Simulation summary

a-InGaZnO (In:Ga:Zn = 1:3:6), H atom (neighbours Ga at 1.60 Å (which has 3 O), Zn at 1.93 Å (3 O); nearest O at 2.55 and 2.61 Å) at an O vacancy holding two H (charge 0; as two H on metals; the missing O was bonded to 2 Ga and 1 Zn; nearest metals Ga at 1.8 Å, Ga at 1.9 Å, Zn at 2.5 Å, Ga at 2.6 Å and Zn at 3.2 Å) | HSE06 on r2SCAN geometries (remark: such values missed their lab check, which had only other elements; a learned potential made the glass) | C_Q(²H) 0.062 MHz | quadrupolar asymmetry parameter η$_{Q}$ 0.36
amorphous In-Ga-Zn oxide (In:Ga:Zn = 2:1:2), H atom (of a hydroxyl; nearest O at 0.965 and 2.69 Å; its O has Zn at 2.13 Å (which has 5 O), In at 2.21 Å (6 O), Zn at 2.21 Å (5 O)) at interstitial H (charge -1; as a hydroxyl; nearest metals In at 2.7 Å, Zn at 2.7 Å, Zn at 2.7 Å, Ga at 2.9 Å and Zn at 3.0 Å) | r2SCAN (remark: such values missed their lab check, which had only other elements; a learned potential made the glass; metals trap two of the electrons, and in HSE06 such forms are almost never as stable as charge +1; includes a lasting rearrangement of the glass) | C_Q(²H) 0.310 MHz | quadrupolar asymmetry parameter η$_{Q}$ 0.04